{"formula": "C15 YAl2", "xc": "r²SCAN", "average volume per atom [Å^3/atom]": 20.2}
{"formula": "HgHfN2", "sg": "R-3m", "xc": "r2SCAN+rVV10", "average volume per atom [Å^3/atom]": 14.8}
{"formula": "FeCo2Pt", "sg": "P4/mmm", "xc": "GGA-PBE", "average volume per atom [Å^3/atom]": 12.5}
{"formula": "HfCo4Sn", "sg": "F-43m", "xc": "r²SCAN", "average volume per atom [Å^3/atom]": 13.7}